CoSi2 (cobalt disilicide) [Fm-3m], dissolved Os, chemical-potential range limited by precipitation of the pure elements or by vacancies forming spontaneously, without other compounds as competing phases
functional: optB86b-vdW on r2SCAN geometries
remark: the same calculation in r2SCAN missed its lab check; this route is in doubt
Co-rich equilibrium activation enthalpy of diffusion via V_Co, with its most stable site as the zero of energy: 5.13 eV
equilibrium Ea for Co-vacancy-assisted diffusion from the ground-state site, Si-rich: 2.72 eV